DFT results

When monoclinic U6C5As3 (C2/m, monoclinic) is calculated with r2SCAN, the formation energy from the elements is -0.63 eV atom⁻¹.